Simulation summary

Task: estimate the mTASK result for monoclinic Mg₃SnSi₂O₈ (#12) (+2% equibiaxial strain in (100), other strain components zero).
Answer: theoretical band gap 3.7 eV

Q: What does DFT-HSE06 give for rhombohedral In₆GaN₇ (#146)?
A: The theoretical band gap is 0.7 eV.